Computed values

Calculations on W2Ta2Se3Te5 (P3m1) with BLYP (remark: doubtful: it includes the strain energy of another functional's geometry) yield a formation energy of -0.25 eV per atom.

Calculations on CuZnO2 (copper zinc oxide) (P3m1) with MACE-MPA-0 (machine-learned potential) yield a formation energy of -1.06 eV per atom.

With DFT-PBE, we obtain for YAlN2 (P4/mmm) (remark: doubtful: it includes the strain energy of another functional's geometry) a formation energy of -1.00 eV per atom.

Calculations on HfWN2 (hafnium tungsten nitride) (P-6m2) with DFT-PBE yield a formation energy of -0.89 eV per atom.

Calculations on Ca2NiAs2O8 (C2/m) with PBE+U yield a formation energy of -2.26 eV per atom.

Calculations on WSeTe (R3m) with DFT-PBE (remark: doubtful: it includes the strain energy of another functional's geometry) yield a formation energy of -0.21 eV per atom.

With DFT-PBEsol, we obtain for In4PAs3 (P-4m2) a formation energy of -0.19 eV per atom.

With DFT-r2SCAN, we obtain for CdHgSTe (Pmm2) a formation energy of -0.40 eV per atom.

With DFT-PBE, we obtain for Sr2ZrHfO6 (strontium zirconium hafnium oxide) (Fm-3m) (remark: doubtful: it includes the strain energy of another functional's geometry) a formation energy of -3.40 eV per atom.

Calculations on InGaPSb (P2221) with DFT-r2SCAN yield a formation energy of -0.26 eV per atom.

With LAK, we obtain for Sn6GeSi3 (Cm) (remark: doubtful: it includes the strain energy of another functional's geometry) a formation energy of 0.17 eV per atom.

Calculations on InSbTe3 (P-1) with SevenNet-0 (machine-learned potential) (remark: doubtful: it includes the strain energy of another functional's geometry) yield a formation energy of -0.22 eV per atom.

Calculations on cubic perovskite calcium stannate with MACE-MPA-0 (machine-learned potential) yield a formation energy of -2.23 eV per atom.

With PET-MAD-S 1.6 (machine-learned potential), we obtain for hexagonal GeSb4Te7 (P-3m1) (remark: doubtful: it includes the strain energy of another functional's geometry) a formation energy of -0.12 eV per atom. In experiments on it, the formation enthalpy is -135.32 kJ/mol (layered tetradymite-like, 298 K, silver-saturated, extrapolated from 455-505 K, EMF of galvanic cells).

Calculations on Hf2Zr2NbN5 (R3m) with DFT-r2SCAN yield a formation energy of -1.76 eV per atom.

Calculations on WSSe (R3m) with optB88-vdW (remark: doubtful: it includes the strain energy of another functional's geometry) yield a formation energy of -0.76 eV per atom.